| compound | space group | case | method | remark | result |
|---|---|---|---|---|---|
| CuGa2LaZn | I-4m2, #119 | - | vdW-DF3-opt1 | - | DOS within ~0.2 eV of EF 0.388 states/eV per atom |
| AgGaSn2 | P4/mmm, #123 | - | PET-OMat-S (machine-learned potential) | - | heat of formation 0.03 eV/atom |
| CaRh4Sn4Sr3 | I4mm, #107 | - | HISS | - | DOS within ~0.4 eV of EF 0.457 states/eV per atom; enthalpy of mixing ΔH_mix from the P4/nmm end members SrRhSn and CaRhSn 1.587 meV atom⁻¹ |
| Al3PAs2 | I-4m2 | - | HSEsol | - | computed band-gap energy 2.03 eV |
| Hg2MgO4Zn | P-1, #2 | - | GGA-PBEsol | - | ⟨ε∞⟩ 6.135; static refractive index n(0) averaged over directions 2.477 |
| Pd5Ti3 | P4/mmm, #123 | +3% biaxial strain parallel to (001), zero out-of-plane strain | HSE06 | - | DOS within ~0.2 eV of EF 0.432 states/eV per atom; strain-induced change in total energy 31.12 meV atom⁻¹; average in-plane stress (tensile positive) 10.12 GPa |
| InNZr2 | R-3m, #166 | - | GGA-PBEsol | - | mean atomic volume 17.1 A^3/atom |
| Ag2Sb2O7 | C2/m | - | N12 | doubtful: it relaxed to a cell whose proportions differ from the given one's by over 8% | heat of formation -0.75 eV/atom |